Simulation summary

At the scalar-relativistic ωB97M-V level, a single gas-phase pair of neutral B and P atoms (lowest electronic state found, relative to the separated-atom limit) (remark: not checked against measurements) shows an E_int at R = 1.3 Å of 1.246 eV, an E_int at R = 1.4 Å of -1.101 eV and an E_int at R = 1.5 Å of -2.357 eV. At the HSE06 level, O vacancy with added H near the amorphous SiO₂/amorphous InGaZnO₄ interface (a-InGaZnO₄ side of interface 1, d = 1.3 Å) (remark: one site in one model; a metastable level; the glass itself may hold the carrier; the passivant doesn't stay bonded at the defect; includes a wider rearrangement of the stack; this method missed its lab check) shows an ε(+2/+1) − E_VBM, a-InGaZnO₄ of 2.09 eV. At the CCSD(T)//ωB97X-D3(BJ) level, the gas-phase electron-impact dissociative ionization e + HfOBr₂ → HfBr₂⁺ + O + 2e (remark: not checked against measurements) shows a 0 K thermochemical limit for the reaction of 14.83 eV. According to HSE06, C on Te's site in free-standing monolayer 2H-WTe2 (remark: a lower bound, as the guest's own compounds aren't counted; not checked against measurements) has an E_f(q=0) under W-rich conditions with graphite as the C reference of 2.21 eV and an E_f(q=0) under Te-rich conditions with graphite as the C reference of 2.40 eV.